DFT results

Q: What does r2SCAN+rVV10 give for TlI-type thallium(I) bromide?
A: The bulk modulus is 22 GPa.
In experiments on TlBr (Pm-3m), the bulk modulus is 22.5 GPa (single crystal, 293 K, from single-crystal elastic constants).